First-principles data

monoclinic (P21/c) ZrO2 with La on 3.12% of the cation sites, Sc on 3.12% of the cation sites and compensating vacancies on 1.56% of the O sites (stress-free, one quasi-random Zr30LaScO63 cell) was studied in r2SCAN+rVV10, where its average Bader charge per La atom equals 2.13 e, its average Bader charge per Zr atom equals 2.68 e, its average Bader charge per Sc atom equals 2.13 e and its average Bader charge per O atom equals -1.34 e.